Simulation summary

RhBaSeO<sub>6</sub> (space group No. 149) by DFT-PBEsol (remark: doubtful: the average over energy may be far from the value at the Fermi level itself, and can even change the other way) => mean density of states in a window of roughly ±0.2 eV centred on E<sub>F</sub> 0.533 states/eV per atom
In<sub>2</sub>MgSiN<sub>4</sub> (space group No. 121), (001) biaxial strain, ε = +1.6% by DFT-HSE06 => mean atomic volume 13.0 Å3/atom
Cu<sub>4</sub>Ru<sub>5</sub>Nb<sub>3</sub> (space group No. 47) by DFT-r2SCAN => mean density of states in a window of roughly ±0.4 eV centred on E<sub>F</sub> 0.638 states/eV per atom, G<sub>VRH</sub> 97.89 GPa, Hill Young's modulus E<sub>H</sub> 257.9 GPa, Voigt-Reuss-Hill Poisson ratio ν<sub>VRH</sub> 0.317, isotropic aggregate V<sub>P</sub> 5.941 km/s, transverse elastic wave velocity in the polycrystal 3.073 km/s
ReWNb<sub>2</sub>Se<sub>8</sub> (space group No. 25) by N12 => mean density of states in a window of roughly ±0.4 eV centred on E<sub>F</sub> 0.504 states/eV per atom, highest spin moment of any atom 0.000 Bohr magnetons
FeMg2Al3Ga3 (space group P-62m) by DFT (LDA) (remark: doubtful: it includes the strain energy of another functional's geometry) => E<sub>f</sub> -0.04 eV atom⁻¹
In3ScO6 (space group R-3), on the lattice of Y3ScO6 by DFT-HSE06 => calculated band gap 2.80 eV
SnLi<sub>2</sub>Ni<sub>5</sub> (space group No. 139) by DFT-PBEsol => mean density of states in a window of roughly ±0.2 eV centred on E<sub>F</sub> 0.574 states/eV per atom, G<sub>VRH</sub> 37.62 GPa, Hill Young's modulus E<sub>H</sub> 101.9 GPa, elastic stiffness coefficient c<sub>11</sub> 212.2 GPa, elastic stiffness coefficient c<sub>12</sub> 16.89 GPa, elastic stiffness coefficient c<sub>13</sub> 118.2 GPa
Mg2Sc2Hf (space group I4/mmm) by revTPSS => calculated band gap 0.00 eV
Ge3Cl8 (space group F-43c) by rVV10 => directional harmonic mean hole mass ⟨1/m<sub>h</sub>*⟩⁻¹ 4.405 m₀
Fe<sub>2</sub>WV<sub>3</sub> (space group No. 123) by PBEsol+DMFT => max. long-lived d moment (PM state) 0.578 Bohr magnetons, maximum short-time (τ = 0) d-shell moment 1.887 Bohr magnetons, mass enhancement m*/m 1.621
CdInZr<sub>4</sub>C<sub>2</sub> (space group No. 187) by DFT-HSE06 (remark: doubtful: it includes the strain energy of another functional's geometry) => E<sub>f</sub> -0.76 eV atom⁻¹
nitric oxide (space group No. 14) by evGW0@r²SCAN => calculated band gap 7.74 eV